1. amorphous phase of InGaZnO₄ (3 K/ps quench), Ga atom (bonded to 4 O; 3.53 Å from the defect) at interstitial H (charge -1; as H on metal; nearest metals Zn at 1.6 Å, Zn at 1.9 Å, In at 2.5 Å, Zn at 2.7 Å and In at 2.8 Å): r2SCAN (remark: such values missed their lab check; a learned potential made the glass; usually not the lowest form at this charge; includes a lasting rearrangement of the glass) quadrupole coupling C_Q of ⁷¹Ga 13.8 MHz, field-gradient asymmetry η 0.73